Task: estimate the r2SCAN+D3(BJ) result for S3 Se3 Sn1 Zr2 in #156.
Answer: electron effective mass 0.47 m_e

Q: What does LDA give for Ca1 Mg3 N6 Ta2 in #1?
A: The electron effective mass is 1.22 m_e.

Task: estimate the r2SCAN+D3(BJ) result for Hf1 S4 Se4 Sn3 in #156.
Answer: electron effective mass 0.45 m_e

Task: estimate the WC result for Ca1 Pb2 Sn1 Te4 in #10 (remark: doubtful).
Answer: electron effective mass 0.11 m_e

Task: estimate the GGA-PBEsol result for Ba1 Br3 Cs1 in #62.
Answer: electron effective mass 0.35 m_e

Task: estimate the HSE06+D3(BJ) result for AsSeCl in P21/m.
Answer: electron effective mass 0.50 m_e

Task: estimate the r²SCAN result for Ga3 In1 P3 Sb1 in #38.
Answer: electron effective mass 0.10 m_e

Task: estimate the optPBE-vdW result for Al4 As3 Ga1 Sb2 in #160.
Answer: electron effective mass 0.09 m_e

Q: What does GGA-PBEsol give for Mg3HgZn4S8 in P3m1?
A: The electron effective mass is 0.19 m_e.

Task: estimate the r²SCAN result for TiSn3C4 in P3m1.
Answer: electron effective mass 0.67 m_e

Q: What does HSE give for Br2 Cl2 Ge1 Na2 in #65?
A: The electron effective mass is 0.54 m_e.

Q: What does r²SCAN give for O6 Pt1 Sr1 W1 in #149 (remark: doubtful)?
A: The electron effective mass is 2.53 m_e.